Computed values

- K₂CdSnS₄ (I4̄2m, tetragonal), biaxially strained by +1% in the (110) plane: SCAN0 calculated smallest direct gap 4.155 eV
- ordered Cd₀.₈Hg₀.₂S₀.₄Se₀.₆ (R3m, rhombohedral): r2SCAN+rVV10 calculated smallest direct gap 0.472 eV